DFT results

compound	space group	case	theory	result	expt.
In2Ga2PSb3	P-4m2	-	N12	E_f -0.10 eV atom⁻¹	-
Ga3AlNAs3	Pmm2	-	PBEsol	DOS near EF (about ±0.2 eV) 0.041 states/eV per atom	-
NiPt2Ti3Si3	P3m1, #156	uniaxially strained by +2% along [11-20], zero transverse strain	AK13	theoretical minimum direct band gap 1.322 eV	-
rock-salt YTe	Fm-3m	-	PBEsol+SOC	DOS near EF (about ±0.2 eV) 0.554 states/eV per atom; mean carrier speed at the Fermi energy 8.100 10⁵ m/s	-
NiGeO3	R32, #155	R32 chemical order, 75% hetero-pairs	N12	highest spin moment of any atom 1.503 μB	-
As4N6O	Pnnm, #58	lattice fixed to that of P4N6O	HSE06	electron effective mass 0.59 m_e	-
SnNiLa	P-62m, #189	-	vdW-DF2	E_f -0.57 eV atom⁻¹	-
FeRe3	P6_3/mmc, #194	lattice fixed to that of Mn3Fe	PBEsol	mean nearest-neighbor separation 2.403 Å; average of the 12 shortest interatomic distances from the Re site 2.434 Å	-
Ge2SeTe	Pmn2_1, #31	-	evGW0@r²SCAN	theoretical band-gap energy 0.77 eV	-
Pt3S2Se2Te2	P3m1, #156	+1.5% [11-20] uniaxial strain	rev-vdW-DF2	DOS near EF (about ±0.2 eV) 0.332 states/eV per atom; energy relative to the unstrained structure 1.704 meV/atom; longitudinal stress in uniaxial tension (+) or compression (−) 1.738 GPa	-
Al5Mn2Mo	I4/mmm, #139	-1.5% [100] uniaxial strain	HSE06	total magnetic moment per atom 0.85 μB/atom	-
VHfBr6	P-31m, #162	spin spiral with a rotation angle of 120°	LDA	total magnetic moment per atom 0.00 μB/atom	-
Ge4SeTe3	Cm, #8	shear strain of +3.6% between the [010] and [001] directions	PBEsol	energy relative to the unstrained structure 6.007 meV/atom; shear stress component 2.127 GPa	-
VTiZrN3	P3m1, #156	-	PBEsol	DOS near EF (about ±0.4 eV) 0.545 states/eV per atom	-
Al2In3P4Sb	R3m, #160	-	SevenNet-l3i5 (machine-learned potential)	E_f -0.27 eV atom⁻¹	-
zinc-blende InP	F-43m	-	TASK	harmonic average of the effective mass of holes over crystal directions 0.214 m_e	hole mass 0.6 m_e (298 K, density-of-states)